Calculated properties

Sc3RuC4 [Immm], wavelength: 633, thickness: 10 by r2SCAN → least plasma energy over polarisations 1.77 eV, reflectance at 633 nm 48 %, plasmonic quality −ε1/ε2 at 633 nm 0.00, lightness L* 72, redness a* 4, yellowness b* 1
Li$_3$Ge [Fm$\bar{3}$m, No. 225], wavelength: 555, thickness: 10 by PBEsol → least plasma energy over polarisations 5.96 eV, ratio of the second-greatest to the greatest of the three principal plasma energies 1, width of the clear window above the lowest plasmon 0.75 eV, reflectance at 555 nm 4 %, plasmonic quality −ε1/ε2 at 555 nm 0.00, lightness L* 54
SnSb$_2$ [P$\bar{3}$m1, No. 164], wavelength: 300, thickness: 10 by PBEsol → least plasma energy over polarisations 9.95 eV, width of the clear window above the lowest plasmon 0.00 eV, reflectance at 300 nm 82 %, plasmonic quality −ε1/ε2 at 300 nm 3.88, lightness L* 97, redness a* 0.00
LiMgGe [Pmmn, No. 59], wavelength: 250, thickness: 10 by PBEsol → least plasma energy over polarisations 1.34 eV, ratio of the second-greatest to the greatest of the three principal plasma energies 0.47, reflectance at 250 nm 68 %, plasmonic quality −ε1/ε2 at 250 nm 1.27, lightness L* 80, redness a* -2
AlB2-type ZrB$_2$, wavelength: 633, thickness: 10 by PBEsol → least plasma energy over polarisations 4.26 eV, reflectance at 633 nm 54 %, plasmonic quality −ε1/ε2 at 633 nm 0.00, lightness L* 78, redness a* -2, yellowness b* 5
SrCu [Cmcm, No. 63], wavelength: 555, thickness: 10 by PBEsol → least plasma energy over polarisations 3.53 eV, ratio of the second-greatest to the greatest of the three principal plasma energies 0.81, reflectance at 555 nm 62 %, plasmonic quality −ε1/ε2 at 555 nm 1.01, lightness L* 83, redness a* 0.00
MgAuGa [P-62m], wavelength: 633, thickness: 10 by PBEsol → least plasma energy over polarisations 5.55 eV, reflectance at 633 nm 66 %, plasmonic quality −ε1/ε2 at 633 nm 0.51, lightness L* 85, redness a* 1, yellowness b* -2
Pd4ZnAl3 [Im-3m], wavelength: 633, thickness: 10 by PBEsol → least plasma energy over polarisations 7.78 eV, reflectance at 633 nm 78 %, plasmonic quality −ε1/ε2 at 633 nm 2.50, lightness L* 78, redness a* 13, yellowness b* 38
K$_2$Au$_3$BH$_4$ [P3, No. 143] by r2SCAN+rVV10 → least plasma energy over polarisations 0.49 eV, share of sunlight that a flat surface absorbs 45 %, plasmonic quality −ε1/ε2 at 633 nm 0.80, reflectance at 633 nm 48 %, transmittance of daylight through a film 10 nm thick 75 %, contrast of the reflectance between polarisations at 633 nm 53 points
Li$_2$PdPt [P$\bar{6}$m2, No. 187], wavelength: 633, thickness: 10 by r2SCAN → least plasma energy over polarisations 3.33 eV, reflectance at 633 nm 59 %, plasmonic quality −ε1/ε2 at 633 nm 0.81, lightness L* 80, redness a* 0.00, yellowness b* 2
LiCuSn [F$\bar{4}$3m, No. 216], wavelength: 633, thickness: 10 by PBEsol → least plasma energy over polarisations 7.63 eV, ratio of the second-greatest to the greatest of the three principal plasma energies 1, reflectance at 633 nm 91 %, plasmonic quality −ε1/ε2 at 633 nm 4.86, lightness L* 95, redness a* -6
Y5Si3 [P63/mcm], wavelength: 633, thickness: 10 by r2SCAN → least plasma energy over polarisations 1.73 eV, reflectance at 633 nm 47 %, plasmonic quality −ε1/ε2 at 633 nm 0.00, lightness L* 73, redness a* 2, yellowness b* -2